| Compound | Symmetry | System | Functional | Remark | Result |
|---|---|---|---|---|---|
| ruthenium | P63/mmc, #194 | H on an interstitial site at the deformation-type I2 stacking fault on (0001) | r2SCAN | not checked against measurements | segregation energy at the lowest-energy site in the fault (negative = bound) -0.183 eV |
| tungsten | Im-3m, #229 | substitutional Pb on the W site at the maximum of the generalized stacking fault energy (GSFE) curve for 1/2[11-1] slip on the (112) plane | RPBE on r2SCAN geometries | not checked against measurements | segregation energy at the site closest to the fault plane (negative = bound) -1.409 eV |
| SiC | P63mc | Si on C's site at the double Shockley stacking fault (6,2) on (0001), 4H polytype, Zhdanov numbers counted towards the Si face, charge 0 | PBEsol on rescaled r2SCAN geometries (VASP) | not checked against measurements | ΔE_seg = E(site nearest fault plane) − E(bulk cubic site) 0.033 eV; minimum segregation energy over sites near the fault (with respect to the cubic site in the bulk, negative for attraction) 0.022 eV |
| aluminum antimonide | F-43m, #216 | substitutional Si on the Sb site at the (111) intrinsic stacking fault, charge state -1 | PBEsol on rescaled r2SCAN geometries (VASP) | not checked against measurements; uncertain by about 0.005 eV from the potential step across the fault | dopant segregation energy at the site closest to the fault plane, taken from the side of the polar fault with the lower dopant energy, negative values meaning segregation is favored 0.032 eV; dopant segregation energy at the most favorable site near the fault, taken from the side of the polar fault with the lower dopant energy, negative values meaning segregation is favored 0.009 eV |